{"compound": "ordered Mg0.4Zn0.2Cd0.4S0.4Te0.6", "space_group": "Cm, #8", "method": "DFT (LDA)", "remark": "doubtful: it includes the strain energy of another functional's geometry", "Mg2Cd3S2Te3–Mg2Zn3S2Te3 mixing energy (Imm2 endmembers as reference) [meV/atom]": 5.324}